Zr3PdO (Cmcm, No. 63) by r2SCAN => DOS(E_F) 0.52 per eV per atom
ZrTi2Ta (P4/mmm, No. 123) by r2SCAN => DOS(E_F) 0.90 per eV per atom
SrSi23 (Pm-3n, No. 223) by r2SCAN => DOS(E_F) 0.25 per eV per atom
Ti2VIr (Ama2, No. 40) by r2SCAN => DOS(E_F) 0.86 per eV per atom
CaPd6Ge4 (P-6m2) by r2SCAN => DOS(E_F) 0.29 per eV per atom
Y10PtIn3 (P6_3/mmc, No. 194) by r2SCAN => DOS(E_F) 0.64 per eV per atom
Sc2TiCo3 (Cmmm, No. 65) by r2SCAN => DOS(E_F) 0.34 per eV per atom
Ti3Ni4Si4 (Immm, No. 71) by r2SCAN => DOS(E_F) 0.17 per eV per atom
Sc4SiSeS2 (P2/m) by r2SCAN => DOS(E_F) 0.36 per eV per atom
SrMg4Ir2 (P4_2/mnm, No. 136) by r2SCAN => DOS(E_F) 0.37 per eV per atom
ordered Ba0.5Sr0.5PdAs2 (Amm2, No. 38) by r2SCAN => DOS(E_F) 0.30 per eV per atom
Y2Ru3Ga (P6_3/mmc, No. 194) by r2SCAN => DOS(E_F) 0.57 per eV per atom